gaseous IrMe2⁺, triplet, cation of: dimethyliridium by ωB97X-D3(BJ) → Hirshfeld atomic charge of Ir 0.70 e, net Hirshfeld charge of each methyl (CH3) ligand 0.15 e, Ir Hirshfeld spin population 1.90, unpaired spin population on each methyl ligand from Hirshfeld analysis 0.05
the gas-phase dissociation CuF(dmap)⁻ → Cu(dmap)⁻ + F, dmap: 1-dimethylamino-2-propoxo by ωB97M-V//ωB97X-D3(BJ) (remark: not checked against measurements) → reaction energy for dissociation at 0 K 5.93 eV
amorphous In-Ga-Zn-O (In:Ga:Zn = 10:1:1), In atom (bonded to 6 O; 3.84 Å from the defect) at an O vacancy (charge 0; the missing O was bonded to 3 In; nearest metals In at 1.3 Å, In at 1.9 Å, In at 2.5 Å, In at 3.6 Å and In at 3.6 Å) by HSE06 on r2SCAN geometries (remark: such values missed their lab check, which had only other elements; a learned potential made the glass; includes a lasting rearrangement of the glass) → ¹¹⁵In nuclear quadrupole coupling constant (C_Q) 245 MHz
alpha-quartz SiO2 (No. 154), germanium interstitial defect (Ge_i), lowest-energy state along the hop path by DD-r2SCAN (remark: not checked against measurements) → charge-state +2 relaxation volume, Fermi level pinned to the valence band edge 14.9 Å^3, relaxation volume in charge state +2 with the Fermi level at the conduction band minimum 56.3 Å^3
polar orthorhombic (Pca21) HfO2 with Sr on 6.25% of the cation sites and compensating vacancies on 3.12% of the O sites, (111) film, ε_xx = ε_yy = +2%, single SQS cell (Hf30Sr2O62) by PBEsol (remark: not checked against measurements; the polar phase is strongly distorted) → a 5.246 Å, b lattice parameter 5.068 Å, c-axis lattice parameter 5.135 Å
In2O3 in the amorphous phase, O atom (of a hydroxyl; neighbours In at 2.25 Å (which has 5 O), In at 2.30 Å (6 O), In at 2.35 Å (6 O); H at 0.996 Å; 1.0 Å from the defect) at interstitial H (charge +1; as a hydroxyl; nearest metals In at 2.6 Å, In at 2.6 Å, In at 2.9 Å, In at 3.0 Å and In at 3.2 Å), smeared by 1 eV, energy axis anchored to the peak position measured for ZnO by r2SCAN with half a core hole (remark: such values missed their lab check; a learned potential made the glass) → photon energy at which the O K-edge absorption cross section first reaches 0.25 Mb 533.09 eV, O K-edge XAS intensity-weighted average energy (IWAE, 528–548 eV) 539.56 eV, oxygen K-edge absorption peak energy (1st of 2 peaks) 534.9 eV, O K-edge absorption peak energy (2nd of 2 peaks) 540.1 eV
amorphous HfF4, ligand transfer F* + Si(CH3)4 → CH3* + SiF(CH3)3, which hands CH3 to a top Hf atom (originally bonded to 6 F), 1.39 nm² cell by r2SCAN+rVV10 (remark: this method missed its lab check on barriers; one site of one small amorphous model; the barrier may be largely the molecule's release from another site) → activation energy from the adsorbed state 1.32 eV, transition state energy with respect to the separated reactants 0.79 eV, E_TS − E_products(ads) 1.15 eV, effective activation energy E_a,eff (largest uphill climb from any state to a later one, desorption included) 1.32 eV
dissociation of adsorbed SiHOC(CH3)(CHC(CH3)(O)) into adsorbed SiOC(CH3)(CHC(CH3)(O)) and an adsorbed H atom on the Si-terminated (111) surface of CoSi2 by rev-vdW-DF2 (remark: not checked against measurements) → ΔE_rxn (species adsorbed separately) 0.27 eV